Simulation summary

* O$_6$Ra$_3$Rh (C2/m, No. 12): r2SCAN meta-GGA energy separation to the next valence band of the same spin 0.07 eV
* Ag$_2$F$_8$SrTl (P2/m, No. 10): HSE06 hybrid DFT maximum absolute local magnetic moment on Ag (atomic-sphere integration) 0.34 μB
* Na$_2$O$_6$TeZn$_2$ (C2/m, No. 12): r2SCAN shifted to the HSE06 gap photon energy hν at the 1 per micron onset of direct absorption 4.89 eV, calculated absorption edge offset above E$_g$ 1.00 eV, photon energy hν at the 10 per micron onset of direct absorption 5.56 eV, linear absorption coefficient (direct transitions, 589 nm) 0.00 per μm, ideal PCE at 0.5 μm absorber thickness (direct transitions only) 0.0 %
* MgW4Ir5 (P4/mmm): r2SCAN meta-GGA imaginary part of the interband dielectric function at 0.5 eV 38, imaginary part of the interband dielectric function at 0.75 eV 28, imaginary part of the interband dielectric function at 1 eV 25, imaginary part of the interband dielectric function at 1.25 eV 28, imaginary part of the interband dielectric function at 1.5 eV 29, imaginary part of the interband dielectric function at 2 eV 30
* RuTa$_2$Zr$_2$ (I4/mmm, No. 139): r2SCAN meta-GGA elastic constant C$_{11}$ 253 GPa, elastic constant C$_{12}$ 108 GPa, elastic constant C$_{13}$ 123 GPa, elastic constant C$_{33}$ 248 GPa, elastic constant C$_{44}$ 61.4 GPa, elastic constant C$_{66}$ 65.7 GPa
* RhZnZr$_2$ (Amm2, No. 38): r2SCAN meta-GGA N_4d(E$_F$) of Zr in states/(eV·Zr atom) 0.98, N_4d(E$_F$) of Rh in states/(eV·Rh atom) 0.27, N_3d(E$_F$) of Zn in states/(eV·Zn atom) 0.021
* AlMg$_5$ (P1, No. 1): r2SCAN meta-GGA elastic constant C$_{11}$ 71.1 GPa, elastic constant C$_{12}$ 27.4 GPa, elastic constant C$_{13}$ 32.7 GPa, elastic constant C$_{22}$ 75.9 GPa, elastic constant C$_{23}$ 29.3 GPa, elastic constant C$_{33}$ 73.1 GPa
* CsNH2SO3 (P21/c): r2SCAN shifted to the HSE06 gap index of refraction at 589 nm for light polarized 48° from the c-axis 1.57, refractive index along the b axis at 589 nm 1.58, refractive index at 589 nm in a direction 22° from the a axis 1.59